{"compound": "clean Ru(0001) surface", "system": "reacted SiH3 (split into SiH (on Ru) and 2 × H (on Ru)), at a coverage of 0.99/nm²", "method": "r2SCAN on r2SCAN+rVV10 geometries", "remark": "other products may be lower", "post-adsorption work function φ [eV]": 4.94}
{"compound": "Al(C₂H₅)₃Br* → Al(C₂H₅)₂Br* + C₂H₅* on Al-terminated Al₃Ta(110)", "method": "RPBE//rev-vdW-DF2", "remark": "this method puts whole depositions too far uphill", "ΔE_rxn (species adsorbed separately) [eV]": -0.38}